Computed values

At the DFT (LDA) level, germanium disulfide (GeS₂) (P4₂/mnm) shows a formation energy of -0.18 eV atom⁻¹. Measurements on GeS2 (phase not stated) find a formation enthalpy of -125.4 kJ/mol (298 K).
According to rev-vdW-DF2, TaW₂MoTe₈ (Pmm2) has a formation energy of -0.16 eV atom⁻¹.
According to DFT-PBE, Rb₂AuGaH₆ (Fm3̄m) (remark: doubtful: it includes the strain energy of another functional's geometry) has a formation energy of 0.00 eV atom⁻¹.
According to DFT (LDA), TiTaGe₂Si₂ (C2) (remark: doubtful: it includes the strain energy of another functional's geometry) has a formation energy of -0.49 eV atom⁻¹.
According to PW91, InSn₄ (Ccce) (remark: doubtful: it includes the strain energy of another functional's geometry) has a formation energy of 0.13 eV atom⁻¹.
At the PW91 level, CoCu (Pm3̄m) (remark: doubtful: it includes the strain energy of another functional's geometry) shows a formation energy of 0.30 eV atom⁻¹.
According to SevenNet-l3i5 (machine-learned potential), TaW₅ (Cmmm) has a formation energy of -0.08 eV atom⁻¹.
At the DFT-PBE level, rock-salt zirconium monoxide shows a formation energy of -2.28 eV atom⁻¹.
According to SevenNet-l3i5 (machine-learned potential), ScLaTiAlO₆ (R3) has a formation energy of -3.14 eV atom⁻¹.
At the DFT-PBEsol level, CdSi₂ (R3̄m) shows a formation energy of 0.27 eV atom⁻¹.
According to DFT-PBE, SmCr₄Al₈ (I4/mmm) has a formation energy of -0.20 eV atom⁻¹.
At the DFT (r2SCAN) level, Li₆SiMoO₈ (Pm) (remark: doubtful: it includes the strain energy of another functional's geometry) shows a formation energy of -2.49 eV atom⁻¹.
According to DFT-PBE, ordered Mg₀.₁₂₅Zn₀.₈₇₅O (P3m1) has a formation energy of -1.59 eV atom⁻¹.
At the DFT-PBEsol level, CuScNF (P3m1) shows a formation energy of -1.45 eV atom⁻¹.
At the PET-OMAD-S (machine-learned potential) level, Sn3C5 (P-43m) shows a formation energy of 1.06 eV atom⁻¹.
According to MACE-MPA-0+D3(BJ) (machine-learned potential), In₂GeSiO₇ (Cm) has a formation energy of -2.16 eV atom⁻¹.
According to rVV10, Sr₂HfZrO₆ (Amm2) has a formation energy of -3.50 eV atom⁻¹.
At the DFT-PBE level, Sr2MgReS6 (Fm-3m) (started as I4/mmm) shows a formation energy of -0.96 eV atom⁻¹.
At the SCAN level, ordered Sn₀.₅Ge₀.₅S (R3̄m) (remark: doubtful: it includes the strain energy of another functional's geometry) shows a formation energy of -0.29 eV atom⁻¹.
At the DFT-PBE level, HoNi2GeSi (P4/nmm) shows a formation energy of -0.77 eV atom⁻¹.
At the DFT-PBE level, pre-perovskite lead titanate (I4/m) (remark: doubtful: it includes the strain energy of another functional's geometry) shows a formation energy of -2.28 eV atom⁻¹. In the lab, PbTiO3 (tetragonal, P4mm) shows a formation enthalpy of -1145.2 kJ/mol (298 K).
According to DFT (r2SCAN), RbSr₂AsI₂ (P6̄m2) (remark: doubtful: it includes the strain energy of another functional's geometry) has a formation energy of -1.68 eV atom⁻¹.
According to DFT-PBEsol, Ga₃Al₂P₃As₂ (Imm2) has a formation energy of -0.42 eV atom⁻¹.
At the DFT (LDA) level, InGa2As3 (P3m1) shows a formation energy of -0.26 eV atom⁻¹.